First-principles data

Formula & System & Method & Remark & Result \\
\hline
OH-terminated amorphous Ta2O5 (4.7 OH nm⁻²) & etch step *Ta + *OH + HF(g) → *Ta-F + H2O(g) (HF turning OH into H2O), at a site with one Ta that starts bonded to O at 1.88, O at 1.93, O at 1.98, O at 2.01, O at 2.02 and O at 2.14 Å, 1.27 nm² cell & HSE06-D3(BJ)//r2SCAN+rVV10 & not checked against measurements; a higher saddle may lie on the way; one patch of a glass that a learned potential made; the saddle covers only a later part of the step; the saddle covers only part of the step; the surface is metastable, as it has a lower form & reverse barrier (from the adsorbed products) 0.31 eV \\
one tungsten atom incorporated on the iridium sublattice of IrSi at 3.5 Å below the silicon-terminated (011) face & lattice parameters b < a < c & BEEF-vdW on rescaled rev-vdW-DF2 geometries & the same calculation in rev-vdW-DF2 missed its lab check on pure metals & substitution energy (W taken from solid W, Ir returned to solid Ir) 1.74 eV \\